DFT results

[r2SCAN meta-GGA] LuBi3O6 in Ia-3: net spin moment = 0.00 μB per atom
[HSE06 hybrid DFT] HfTi3O8 in P2/c: net spin moment = 0.00 μB per atom
[r²SCAN+U] CaMnTeO6 in P312: net spin moment = 0.00 μB per atom
[r2SCAN meta-GGA] Zr5Sn4 in P6_3/mcm: net spin moment = 0.00 μB per atom